Q: What does r²SCAN+rVV10 give for the reaction N-H* + MoO2Cl2 → N-MoO2Cl* + HCl at a full inhibitor layer of methanesulfonic acid (bound by MeSO3H + NH2* → CH3SO3* + NH3; 3.4 per nm²) on amorphous Si3N4 surface with 4.3 NH2 nm⁻² and 4.3 NH nm⁻² (1.16 nm² supercell) (remark: one patch of a glass that a learned potential made; the slab has a lower form)?
A: The transition-state Bader charge of the reacting N atom is -2.00 e, the transition-state Bader charge of the reacting H atom is 0.43 e, the transition-state Bader charge of the reacting Mo atom is 2.56 e and the transition-state Bader charge of the reacting Cl atom is -0.51 e.